Ag2HgGeTe3S (Cm) by GW (G0W0 from r2SCAN) => computed band gap 0.7 eV
HfZn₅ (Cmmm) by LDA => computed band gap 0.0 eV
BiSbTe₂I₂ (Pm) by vdW-DF3-opt2 => computed band gap 0.9 eV
MgSe₂ (R3̄m), +1.2% equibiaxial strain in (0001) by HSE06 => computed band gap 0.9 eV
CsPbInCl₆ (P312) by HSE06 => computed band gap 4.6 eV
D03 Fe₃Ga, [001]–[110] shear strain: +4.5% by PBEsol => computed band gap 0.0 eV
ordered Sn₀.₉Si₀.₁ (R3m), +3% equibiaxial strain in (0001) by HSE06 => computed band gap 0.0 eV
zinc silicon nitride (I4̄2d), +2% equibiaxial strain in (110) by LDA+U => computed band gap 3.3 eV
Rh₂PdAuNi₄Ge₄ (I4mm), +1.6% equibiaxial strain in (001) by HSE06 => computed band gap 0.0 eV
BaRaCaWO₆ (F4̄3m) by HSE06 => computed band gap 4.3 eV
ZrTi3S8 (R-3m) by HSE06 => computed band gap 0.4 eV
wurtzite InN (P63mc), +4.5% shear strain between [1-100] and [0001] by HSE06 => computed band gap 0.6 eV; vs experiment: unstrained InN (P63mc): band gap = 0.7 eV (approximate)
GaPSSe₃ (P1), +1.5% equibiaxial strain in (001) by HISS => computed band gap 3.0 eV
CaRh₂TlGe (I4mm), 5 GPa by HSE12s => computed band gap 0.0 eV
Ta4NbVN6 (P-6) by rMS-RPBEl => computed band gap 0.0 eV
CoNi₅ (P6̄2m) by HSE03 => computed band gap 0.0 eV
NaCdP (F-43m) by HSEsol => computed band gap 0.9 eV
CuHg₂InSe₄ (I4̄), +1% equibiaxial strain in (001) by HSE06 => computed band gap 0.2 eV
Hf₂PtS₅Se (P3m1), uniaxial strain ∥ [11̄00]: -1% by r2SCAN+D3(BJ) => computed band gap 0.7 eV
V2IrC (R3m), +1% uniaxial strain along [11-20], other dimensions held by HSE06 => computed band gap 0.0 eV
PoSe₂ (P1̄) by optB86b-vdW => computed band gap 0.5 eV
BaZrAs2O8 (C2/m) by HSE06 => computed band gap 5.8 eV
Ba₂AgAuO₄ (C2/m) by B1WC => computed band gap 2.0 eV
HfSe₂IBr (C2) by RS-DDH => computed band gap 2.3 eV